First-principles data

| crystal | system | functional | remark | result |
|---|---|---|---|---|
| low-density a-InGaZnO$_4$ model with ρ = 4.75 g·cm⁻³ | O atom (neighbours Ga at 1.94 Å (which has 4 O), Zn at 2.07 Å (4 O), In at 2.08 Å (4 O), Zn at 2.18 Å (4 O)), defect-free, quenched sample 8, 1 eV broadening, energy scale calibrated to ZnO's measured peak | LAK with a full core hole on r²SCAN geometries | such values missed their lab check; a learned potential made the glass | onset of the O K-edge absorption (where the cross-section reaches 0.25 Mb) 531.19 eV; centroid of the O K-edge absorption (over 528 to 548 eV) 538.35 eV; peak energy of the O K-edge absorption (1st of 3 peaks) 534.5 eV; peak energy of the O K-edge absorption (2nd of 3 peaks) 538.6 eV; peak energy of the O K-edge absorption (3rd of 3 peaks) 541.9 eV |
| amorphous Ga-Zn-O with Ga:Zn = 5:1 | O atom (neighbours Ga at 1.78 Å (which has 4 O), Ga at 1.79 Å (5 O); 2.93 Å from the defect) at an O vacancy (charge 0; the missing O was bonded to 3 Ga; nearest metals Ga at 1.4 Å, Ga at 1.5 Å, Ga at 2.1 Å, Ga at 3.2 Å and Ga at 3.3 Å), 1 eV broadening, energy scale calibrated to ZnO's measured peak | r²SCAN with half a core hole | such values missed their lab check; a learned potential made the glass | onset of the O K-edge absorption (where the cross-section reaches 0.25 Mb) 531.87 eV; centroid of the O K-edge absorption (over 528 to 548 eV) 539.08 eV; peak energy of the O K-edge absorption (1st of 2 peaks) 534.1 eV; peak energy of the O K-edge absorption (2nd of 2 peaks) 537.9 eV |